Q: What does transition-state theory on PBEsol give for an isolated Pt adatom on Ti(0001) (remark: the same calculation in r2SCAN+rVV10 missed its lab check on barriers; the program warned about an electronic state)?
A: The jump rate per path along the easiest diffusion direction at 25 °C is 5.6e+07 s⁻¹, the jump rate per path along the easiest diffusion direction at 100 °C is 4.7e+08 s⁻¹, the jump rate per path along the easiest diffusion direction at 250 °C is 5.4e+09 s⁻¹ and the jump rate per path along the easiest diffusion direction at 400 °C is 2.1e+10 s⁻¹.

Task: estimate the transition-state theory on PBEsol result for an Ir self-adatom on Ir(111) with 25 at.% Cr in the outermost layer (remark: not checked against measurements; the added element's arrangement is assumed).
Answer: jump rate per path along the easiest diffusion direction at 25 °C 0.037 s⁻¹, jump rate per path along the easiest diffusion direction at 100 °C 22 s⁻¹, jump rate per path along the easiest diffusion direction at 250 °C 32000 s⁻¹ and jump rate per path along the easiest diffusion direction at 400 °C 1.8e+06 s⁻¹

Q: What does transition-state theory on r2SCAN+rVV10 give for a single Rh adatom on a pseudomorphic Rh monolayer on Cu(111) (remark: not checked against measurements; the slab's magnetism may be an artefact; the added element's arrangement is assumed; the prefactor is assumed, and may be tenfold off)?
A: The jump rate per path along the easiest diffusion direction at 25 °C is 1.6e+11 s⁻¹.

Task: estimate the transition-state theory on r2SCAN+rVV10 result for an isolated W adatom on Mo(110) whose top layer contains Al at a fraction of 1/4 (remark: not checked against measurements; the added element's arrangement is assumed).
Answer: jump rate per path along the easiest diffusion direction at 25 °C 5.1e-15 s⁻¹, jump rate per path along the easiest diffusion direction at 100 °C 1.1e-09 s⁻¹, jump rate per path along the easiest diffusion direction at 250 °C 0.0013 s⁻¹ and jump rate per path along the easiest diffusion direction at 400 °C 3.2 s⁻¹

Q: What does transition-state theory on RPBE with r2SCAN+rVV10's prefactor give for an isolated Mo adatom on W(110) whose top layer contains Pb at a fraction of 1/4 (remark: not checked against measurements; the adatom is metastable, as it's lower once it enters or rearranges the surface; the added element's arrangement is assumed)?
A: The jump rate per path along the easiest diffusion direction at 25 °C is 2.5e-16 s⁻¹, the jump rate per path along the easiest diffusion direction at 100 °C is 1.4e-10 s⁻¹, the jump rate per path along the easiest diffusion direction at 250 °C is 0.00046 s⁻¹ and the jump rate per path along the easiest diffusion direction at 400 °C is 1.9 s⁻¹.

Q: What does transition-state theory on PBEsol with r2SCAN+rVV10's prefactor give for a single W adatom on one pseudomorphic layer of Rh grown on Ru(0001) (remark: not checked against measurements; the added element's arrangement is assumed)?
A: The jump rate per path along the easiest diffusion direction at 25 °C is 680 s⁻¹, the jump rate per path along the easiest diffusion direction at 100 °C is 59000 s⁻¹, the jump rate per path along the easiest diffusion direction at 250 °C is 9.4e+06 s⁻¹ and the jump rate per path along the easiest diffusion direction at 400 °C is 1.6e+08 s⁻¹.

Task: estimate the transition-state theory on PBEsol with r2SCAN+rVV10's prefactor result for a single Mo adatom on Ta(110) under 3% of biaxial compression (remark: not checked against measurements).
Answer: jump rate per path along the easiest diffusion direction at 25 °C 430 s⁻¹, jump rate per path along the easiest diffusion direction at 100 °C 40000 s⁻¹, jump rate per path along the easiest diffusion direction at 250 °C 7.2e+06 s⁻¹ and jump rate per path along the easiest diffusion direction at 400 °C 1.3e+08 s⁻¹

Q: What does transition-state theory on r2SCAN+rVV10 with RPBE's prefactor give for an isolated P adatom on Co(0001) (remark: this method missed its lab check on barriers; the program warned about an electronic state)?
A: The jump rate per path along the easiest diffusion direction at 25 °C is 1.1e+11 s⁻¹.

Task: estimate the transition-state theory on PBEsol result for an isolated F adatom on Pd(111) (remark: the same calculation in r2SCAN+rVV10 missed its lab check on barriers).
Answer: jump rate per path along the easiest diffusion direction at 25 °C 6.2e+09 s⁻¹, jump rate per path along the easiest diffusion direction at 100 °C 2.7e+10 s⁻¹, jump rate per path along the easiest diffusion direction at 250 °C 1.4e+11 s⁻¹ and jump rate per path along the easiest diffusion direction at 400 °C 3.5e+11 s⁻¹

Task: estimate the transition-state theory on RPBE with rev-vdW-DF2's prefactor result for a single Cr adatom on bare θ-TaN(0001), ending in Ta (remark: the same calculation in r2SCAN+rVV10 missed its lab check on barriers; only a scale, as the barrier is under 3 kT).
Answer: jump rate per path along the easiest diffusion direction at 250 °C 2.1e+11 s⁻¹ and jump rate per path along the easiest diffusion direction at 400 °C 3.5e+11 s⁻¹

Q: What does transition-state theory on PBEsol give for an isolated Cu adatom on Rh(111) under 1.5% biaxial tensile strain (remark: not checked against measurements; only a scale, as the barrier is under 3 kT)?
A: The jump rate per path along the easiest diffusion direction at 250 °C is 1.3e+11 s⁻¹ and the jump rate per path along the easiest diffusion direction at 400 °C is 2.4e+11 s⁻¹.